DFT results

r2SCAN meta-GGA gives β-tin nitride (space group P6$_{3}$/m, No. 176) an electron effective mass of 0.11 mₑ.